At the r²SCAN on HSE06 geometries level, Cu on Zn's site next to F on O's site in wurtzite ZnO in P63mc (charge +1, spin 1/2, about Cs symmetry, nucleus: Zn with 4 O at 1.96 to 2.00 Å, 3.1 Å from the atom with the most spin, mean of 2 alike) shows a zinc-67 nuclear quadrupole coupling constant (NQCC) of 4.71 MHz and a spin density integrated over the atom's Voronoi cell of 0.002 electrons.
According to PBEsol on HSE06 geometries, the zinc vacancy complexed with a hydrogen interstitial defect in monoclinic ZnGaInO₄ in P2/m (Ga and Zn ordered in rows, charge 0, spin 1/2, about C1 symmetry, nucleus: Zn with 4 O at 1.97 to 2.00 Å, 2.0 Å from the atom with the most spin) (remark: this charge is never the stable one) has a zinc-67 nuclear quadrupole coupling constant (NQCC) of 8.33 MHz and a spin density integrated over the atom's Voronoi cell of 0.016 electrons.
According to HSE06 hybrid DFT, Zn on Si's site next to interstitial C in diamond cubic Si in Fd-3m (charge -1, spin 1/2, about C2v symmetry, nucleus: Zn with 1 C at 1.94 Å and 2 Si at 2.29 Å, part of the defect, 1.94 Å from the atom with the most spin) (remark: a lower, rearranged state exists) has a zinc-67 nuclear quadrupole coupling constant (NQCC) of 71.9 MHz, an asymmetry parameter η of 0.06, a spin density integrated over the atom's Voronoi cell of 0.007 electrons, an atomic s spin population ρs (PAW sphere) of -0.005 electrons, a p-orbital spin population in the atom's PAW sphere of -0.005 electrons and a d-orbital spin population in the atom's PAW sphere of 0.020 electrons.